Compound  Case  Functional  Remark  Interatomic distance from the attacked Ge center to the leaving-group S [Å]  Distance between the attacked Ge and the F of the molecule [Å]  Distance of the transferred hydrogen atom from the molecule's fluorine atom [Å]  r(leaving S···transferred H) [Å]
amorphous-phase GeS₂  reaction Ge-S + HF → Ge-F + H-S of one molecule with one Ge-S bond, final state, one representative site with initial d(Ge–S) = 2.26 Å and ∠Ge–S–Ge = 82°, attacked Ge neighbors 4 S, leaving S neighbors 2 Ge  r²SCAN+rVV10  a learned potential made the glass  3.74  1.77  4.07  1.35